crystal, symmetry, method, result
Zr-Ga-Zn compound ZrGaZn2, "I4/mmm, no. 139", PET-OMAD-S (machine-learned potential), "c44 15.98 GPa; Poisson's ratio ν_H in the Hill approximation 0.373; polycrystalline longitudinal sound velocity 4.172 km s⁻¹; speed of sound (shear waves, polycrystal) 1.877 km s⁻¹; θ_D from elastic constants 247.5 K"
Cd2ZnSeTe2, "I-4m2, no. 119", Stillinger-Weber (force field), "c44 25.21 GPa; Poisson's ratio ν_H in the Hill approximation 0.299; polycrystalline longitudinal sound velocity 3.695 km s⁻¹; speed of sound (shear waves, polycrystal) 1.977 km s⁻¹; θ_D from elastic constants 211.8 K"
calcium vanadium boride (CaVB4), "P6/mmm, no. 191", SevenNet-0 (machine-learned potential), "c44 91.30 GPa; Poisson's ratio ν_H in the Hill approximation 0.279; polycrystalline longitudinal sound velocity 9.647 km s⁻¹; speed of sound (shear waves, polycrystal) 5.342 km s⁻¹; θ_D from elastic constants 828.6 K"
tantalum tungsten vanadium carbide (TaWVC3), "R3, no. 146", PET-OMAD-S (machine-learned potential), "c44 158.9 GPa; Poisson's ratio ν_H in the Hill approximation 0.257; polycrystalline longitudinal sound velocity 6.643 km s⁻¹; speed of sound (shear waves, polycrystal) 3.801 km s⁻¹; θ_D from elastic constants 579.2 K"
Ga3AlSbAs3, "P3m1, no. 156", GFN1-xTB (tight binding), "c44 20.07 GPa; Poisson's ratio ν_H in the Hill approximation 0.304; H_V (empirical estimate) 3.924 GPa; polycrystalline longitudinal sound velocity 4.333 km s⁻¹; speed of sound (shear waves, polycrystal) 2.300 km s⁻¹; θ_D from elastic constants 263.0 K"
Ga5AlN2P4, P3m1, GGA-PBEsol, "c44 47.84 GPa; Poisson's ratio ν_H in the Hill approximation 0.279; H_V (empirical estimate) 7.753 GPa; polycrystalline longitudinal sound velocity 6.266 km s⁻¹; speed of sound (shear waves, polycrystal) 3.471 km s⁻¹; θ_D from elastic constants 446.6 K"
potassium indium germanide (KInGe), "P-6m2, no. 187", MACE-MPA-0 (machine-learned potential), "c44 8.81 GPa; Poisson's ratio ν_H in the Hill approximation 0.275; polycrystalline longitudinal sound velocity 3.367 km s⁻¹; speed of sound (shear waves, polycrystal) 1.877 km s⁻¹; θ_D from elastic constants 193.4 K"
Cs2Ca2AsSb, "P4mm, no. 99", PET-OMAD-S (machine-learned potential), "c44 7.10 GPa; Poisson's ratio ν_H in the Hill approximation 0.269; polycrystalline longitudinal sound velocity 2.940 km s⁻¹; speed of sound (shear waves, polycrystal) 1.654 km s⁻¹; θ_D from elastic constants 162.0 K"